DFT results

the elementary step CH3CH* + O* → CH3C* + OH* on Ir(211) was studied in RPBE//rev-vdW-DF2 (remark: not checked against measurements), where its surface reaction energy ΔE, each adsorbate in its own cell equals -0.16 eV.

the surface reaction SiCH3* → CH3* + Si* on the Si-terminated TaSi2(10-12) surface was studied in optB88-vdW//rev-vdW-DF2 (remark: not checked against measurements), where its surface reaction energy ΔE, each adsorbate in its own cell equals 0.20 eV.